Calculated properties

At the r2SCAN+rVV10 level, the band of the bend of OH bonded to Si (mixed with the bend of OH bonded to Ru and Si; Si-O stretch of OH bonded to Si; the higher in wavenumber of 2 such; one mode per cell) at the reacting site before the step O-H* + O-Ru(C5H5)* → (O)2Ru* + CpH (earlier: RuCp2 binds at O-H and loses Cp as CpH) on a-SiO<sub>2</sub> (4.1 OH/nm²) (cell area 1.5 nm²) (remark: one small patch, and a learned potential made the glass) shows a weight of the assigned motion in the band of 44 %.